{"compound": "Zr4CuP", "space_group": "P4/mcc", "system": "dilute Fe dopant", "method": "r2SCAN", "remark": "it replaces P", "heat of solution at saturation [eV]": -0.40, "change of volume [Å³ per solute atom]": 3.1, "solute moment [μB]": 1.9}
{"compound": "(1 0 0)-oriented ScTiRu2 surface", "space_group": "Fm-3m", "system": "terminated by half a plane of Ru, with ScTi beneath", "method": "r2SCAN", "surface energy [J/m2]": 2.53}
{"compound": "(1 0 1)-oriented V7Ge surface", "space_group": "I4/mmm", "system": "Ge-terminated, with V beneath and, on the other side, V-terminated, with V, V, V, V, V and V beneath", "method": "r2SCAN", "mean surface energy [J/m²]": 2.48, "mean tensile surface stress averaged over directions [N/m]": 1.5}
{"compound": "(0 1 0)-oriented YNiAl2 surface", "space_group": "Cmcm", "system": "Y-terminated, with 2 Al beneath", "method": "r2SCAN", "tensile surface stress averaged over directions [N/m]": 0.4}